Calculated properties

Compound  System  Functional  Remark  Result
a free-standing (111) film of 5 cation layers cut from polar orthorhombic (Pca21) Hf0.5Zr0.5O2  polar axis c, Hf and Zr in alternate planes, bare  r²SCAN+rVV10  not checked against measurements; includes the effect of the field from its faces' net charge  surface excess energy per unit area relative to the parent crystal, averaged over both sides 1.662 J/m^2; relative energy ΔE referenced to monoclinic P21/c bulk 509.6 meV per cation
free-standing (001) slab of polar orthorhombic (Pca21) HfO₂ with 8 cation layers  c is the polar axis, 2 O per 26 Å² exchanged for F on each surface (2 F per O), faces assigned from the as-cleaved polarization  LDA on r²SCAN+rVV10 geometries  not checked against measurements; the film left that phase as it relaxed, and what it became depends on the search  excess energy normalised to surface area, averaged over both sides, taking the crystal and free HF and H₂O at 0 K as zero -1.628 J/m^2; E_rel w.r.t. bulk monoclinic P21/c, HF(g) and H₂O(g) at 0 K -284.2 meV per cation; vacuum-level shift on going from the negatively to the positively polarised face 0.00 eV